First-principles data

potassium copper tantalum sulfide (KCu2TaS4) [Ama2] | r²SCAN+rVV10 | density: 4.32 g/cm³ | energy above competing phases: -8 meV/atom | cohesive energy: 4.71 eV/atom
RhSeCl [P3m1] | vdW-DF3-opt2 | density: 5.89 g/cm³ | energy above competing phases: -42 meV/atom
hafnium tungsten nitride (HfW2N4) [Pnnm] | r2SCAN | magnetic moment: 0.00 μB per atom
rubidium magnesium hydride (Rb3MgH5) [I4/mcm] | G₀W₀@r²SCAN, before the exciton | computed band gap by G0W0, before the exciton: 5.67 eV
YRh2 intermetallic [Fd-3m] | PBE | bulk modulus: 154 GPa
MnAlB [Cmcm] | r2SCAN | magnetic moment: 0.00 μB per atom
rhenium fluoride (ReF4) [I4/m] | r2SCAN | magnetic moment: 0.00 μB per atom
Li2ZnSiO4 [Cmc21] | r2SCAN | formation energy: -2.48 eV per atom
double perovskite Ba2CdWO6 [Fm-3m] | HSE06 | magnetic moment: 0.00 μB per atom
BaFeSi2O6 [P-1] | r²SCAN+U | formation energy: -2.89 eV per atom
K2InBi intermetallic [C2/c] | r2SCAN | formation energy: -0.38 eV per atom
sodium aluminum selenide (NaAlSe2) [I4/mcm] | HSEsol | computed band gap: 3.26 eV